Compound	Space group	Functional	Result
MgVN$_2$	P2/c, no. 13	r2SCAN	computed least direct gap 0.47 eV
K$_2$MgSe$_2$	Ibam, no. 72	HSE06	computed least direct gap 3.66 eV; computed band gap with spin-orbit coupling 3.40 eV